First-principles data

LaRuIrAsP (space group #20) | rVV10+SOC (remark: doubtful: the cell and its end members may not have kept one structure) | formation energy referenced to the I-4m2 phases of LaRuIrAs2 and LaRuIrP2 -3.248 meV per atom
ZnTa2O6 (space group P42/mnm), Cr substituting for Zn, 1 in 4 | r²SCAN | substitutional energy -0.5 eV
ordered Sn0.6Ge0.4SSe (space group #8), 2D sheet, 1 layer thick | rVV10 | formation enthalpy -0.2 eV/atom
ZrCoGa2 (space group #63) | r2SCAN-L | average DOS within approximately ±0.2 eV of the Fermi level 0.504 states/eV per atom